According to r²SCAN+rVV10, the reaction AlMe2(OiPr) → C5H12AlO* + H* (by C-H scission; AlMe2(OiPr) = isopropoxodimethylaluminium) on bare Cu(111) surface (0.88 nm² cell) has a Bader charge of the reacting C atom at the transition state of 0.80 e and a Bader charge of the reacting H atom at the transition state of -0.26 e. At the GGA-PBEsol level, Al-doped rutile TiO₂ with 1 Al replacing Ti and 1 interstitial H per 8 formula units (lowest arrangement found, (001) film at -2% biaxial strain, space group P1, the ideal rutile cell's axes a ≤ b, single domain at 0 K and fixed strain) (remark: the same calculation in r2SCAN+rVV10 missed its lab check; undoped rutile TiO2 comes out much too soft) shows a lowest principal static permittivity of 69.4, a middle principal static permittivity of 139 and a highest principal static permittivity of 214. According to r²SCAN ΔSCF on r²SCAN+rVV10 geometries, an In atom (in CH3In; bonded to C, and to 2 Ru and 2 Al of the surface) of reacted InMe3 (split into CH3In (on Al and Ru) and 2 × CH3 (on Al and Ru)) on bare, unpassivated (110) RuAl (coverage 1.00 per nm²) (remark: not checked against measurements; other products may be lower) has a core-level In 3d5/2 binding-energy shift (relative to In bonded to 3 C in gaseous InMe3, after adding the adsorbate-free surface's work function) of -2.00 eV, an initial-state part of the In 3d5/2 shift (relative to In bonded to 3 C in gaseous InMe3, after adding the adsorbate-free surface's work function) of 1.15 eV and a final-state (screening) part of the In 3d5/2 shift (relative to In bonded to 3 C in gaseous InMe3, after adding the adsorbate-free surface's work function) of -3.15 eV. According to transition-state theory on rev-vdW-DF2//r²SCAN+rVV10, the reaction butanal → C4H7O* + H* (by C-H scission, on the surface's metal atoms) on bare TiN(100) (1.16 nm² cell, gas at 10 Pa) (remark: this method missed its lab check on sticking probabilities) has a Arrhenius activation energy of the reaction from the adsorbed state (250 °C) of 0.92 eV, a log10 of the rate constant of the reaction from the adsorbed state in s⁻¹ (250 °C) of 4.7, a log10 of the reverse rate constant in s⁻¹ (250 °C) of 4.9 and a log10 of the reaction probability per collision (250 °C) of -3.0.